Simulation summary

When AuCrS2 [R-3m] is calculated with DFT-PBE, the largest local magnetic moment (spin contribution) is 2.871 μB. We ran rVV10 on a sheet of Ge2MoSiO6 and found that its magnetization M is 0.20 μ_B/atom. When a 2D slab of tetragonal Cd1 Mo1 O6 Te1 [No. 113] (1 layer) is calculated with DFT-PBE (remark: doubtful: it includes the strain energy of another functional's geometry), the ΔH_f is -1.37 eV/atom. When a 2D slab of S1 Se5 Sn3 is calculated with HSE06@PBE (remark: doubtful), the electron affinity χ is 4.95 eV. We ran DFT (LDA) on a 2D slab of monoclinic Bi1 Sb3 Se3 Te3 [No. 8] (1 layer) and found that its ionisation energy is 5.35 eV. We ran DFT-PBE on Na4RuIrO6 [C2] and found that its ΔH_f is -1.28 eV/atom. When a (10-11) slab of hexagonal Co6 Ge6 Nb1 [No. 191] (3.7 Å film) is calculated with DFT-r2SCAN, the calculated band gap is 0.00 eV. We ran DFT-PBEsol on orthorhombic ordered Mg0.2Hg0.8Te [No. 22] and found that its lattice parameter along the a axis is 6.506 Å, its length of lattice vector b is 6.510 Å and its lattice parameter c is 32.36 Å.